| Compound | Space group | Method | Plasma energy [eV] | Fermi velocity v$_F$ (rms) [×10⁵ m/s] | Product of resistivity and mean free path [×10⁻¹⁶ Ω m²] | Smallest principal plasma frequency [eV] | Drude plasma energy (maximum over directions) [eV] | Best-axis ρλ [×10⁻¹⁶ Ω m²] |
|---|---|---|---|---|---|---|---|---|
| Mn$_4$Pd$_5$Au | C2/m | r2SCAN meta-GGA | 3.21 | 5.74 | 29.9 | 2.70 | 3.81 | 23.9 |